PBEsol on r2SCAN+rVV10 geometries run on (001)-oriented polar orthorhombic Hf₀.₅Zr₀.₅O₂ (space group Pca2_1) between short-circuited (110)-oriented tungsten electrodes, 8 cation planes thick, ordered alloy, bcc W strained to fit the film, single domain, polarization counted from cubic fluorite, with Si in place of all the outermost cations at its top interface, polarized toward the top interface (remark: not checked against measurements) finished: out-of-plane electric field in the film (negative if it opposes the polarization) = -0.6 MV/cm
RPBE on r2SCAN+rVV10 geometries run on short-circuited capacitor of tetragonal P4mm PbZr₀.₅Ti₀.₅O₃(001) with Co-terminated CoAl(001) electrodes, 17 cation planes thick, ending in (Zr,Ti)O2, ordered alloy, CsCl-type CoAl strained to fit the film, abrupt single-domain model (remark: not checked against measurements; sensitive to spin; a band edge is near the Fermi level in r2SCAN+rVV10, so carriers may spill into the film) finished: out-of-plane electric field in the film (negative if it opposes the polarization) = -3.5 MV/cm